Simulation summary

formula, system, method, remark, "dE_f/dε for uniaxial stress ∥ [100] (ε > 0 in tension, max. over orientations) [meV/%]"
L12 scandium trialuminide, Mn_Al defect, RPBE, not checked against measurements, 3